DFT results

clean Cu(111) surface, reaction EtI → I* + C2H5* (EtI = iodoethane), 0.88 nm² cell by RPBE//r²SCAN+rVV10 (remark: not checked against measurements) -> reaction energy from the separated reactants to the adsorbed products -0.14 eV
the fcc Cu(111) / about 10 Å of melt-quenched Ta3SiN2 / fcc Cu(111) junction, the lowest in energy of 3 small samples, listed from the bottom up, close-packed rows parallel, the two leads twinned by PBEsol + Landauer transport (remark: the same calculation in r2SCAN missed its lab check on sharp joins of pure metals; a learned potential made the glass) -> RA 2.48 fΩ m², ⟨R⟩, average electron reflection probability 73.4 %, area-normalized Landauer conductance 0.2962 ×10¹⁵ S/m²
NH3 adsorbed on Si-terminated Mo5Si3(110) by detailed balance with unit sticking on r²SCAN+rVV10//rev-vdW-DF2 (remark: the same calculation in rev-vdW-DF2 missed its lab check on binding energies) -> log10 of the thermal desorption rate constant k_des in s⁻¹ at 200 °C 5.8, log10 of the thermal desorption rate constant k_des in s⁻¹ at 300 °C 7.4, log10 of the thermal desorption rate constant k_des in s⁻¹ at 400 °C 8.6
gaseous TaCl4(OEt)⁺, doublet, cation of: tetrachloro(ethoxo)tantalum by ωB97X-D3(BJ) -> Hirshfeld atomic charge of Ta 0.73 e, minimum Hirshfeld atomic charge q(Cl) -0.03 e, most positive Hirshfeld charge on a single Cl atom 0.08 e, net charge on the OC2H5 ligand from Hirshfeld population analysis 0.16 e, Hirshfeld atomic spin population of tantalum 0.01, minimum Cl atomic spin population (Hirshfeld) 0.00
Ir(MeCp)(chd) adsorbed on Ir(111) precovered with 5.0 O per nm², 1.61 nm² cell, chd: 1,3-cyclohexadiene by rev-vdW-DF2 -> shortest adsorbate-to-substrate C–Ir bond distance 2.14 Å, longest iridium-carbon bond length in the adsorbate 2.32 Å, maximum C-C bond length within the adsorbate 1.54 Å, Ir–H bond length in the adsorbate 1.97 Å, C–H bond length in the adsorbate 1.22 Å
gaseous AlH3(N(CH3)3), 10 Pa in 100 Pa of N2 by unimolecular rate theory on PBE0-D3(BJ) (remark: the same calculation in ωB97M-V missed its lab check on main-group rates) -> log10 of the upper limit to the total single-step unimolecular decomposition rate in s⁻¹ at 100 °C -1.3, log10 of the upper limit to the total single-step unimolecular decomposition rate in s⁻¹ at 200 °C 2.3, log10 of the upper limit to the total single-step unimolecular decomposition rate in s⁻¹ at 300 °C 4.2, log10 of the upper limit to the total single-step unimolecular decomposition rate in s⁻¹ at 400 °C 5.3, temperature at which the maximum estimate of the total one-step unimolecular dissociation rate reaches 0.01 s⁻¹ 85 °C
a-In-Zn-O (cation ratio In:Zn = 1:5), Zn atom (bonded to 4 O; 3.08 Å from the defect) at an O vacancy holding two H (charge 0; as two H on metals; the missing O was bonded to 3 In; nearest metals In at 2.0 Å, In at 2.3 Å, In at 2.8 Å, Zn at 3.5 Å and Zn at 3.6 Å) by r2SCAN (remark: not checked against measurements; a learned potential made the glass; with the core hole its sign may differ) -> Zn 1s binding energy shift in the initial-state approximation, relative to the Zn mean in the pristine film 0.22 eV, initial-state Zn 1s core-level binding energy shift relative to the same atom in the defect-free structure 0.18 eV
clean monoclinic HfO2(-111) substrate after O2 adsorption, coverage 0.76 per nm², intact by r²SCAN+rVV10 (remark: not checked against measurements) -> ΔE_ads (negative means binding) -0.30 eV